Simulation summary

| crystal | case | theory | remark | sum of the two in-plane components of the infrared intensity per cell [km/mol] |
|---|---|---|---|---|
| hydroxylated α-cristobalite SiO$_{2}$(101) (single silanols, 4.9 OH/nm²) | band of the skeletal bend at CH bonded to two C and Hf (the 2nd highest in wavenumber of 3 such; one mode per cell) at the reacting site after the step O-H* + Hf(MeCp)2Me(OMe) → O-Hf(MeCp)Me(OMe)* + MeCpH, 1.6 nm² surface cell | GGA-PBEsol | not checked against measurements; the product may have lower forms; rough, from few k-points | 0.4 |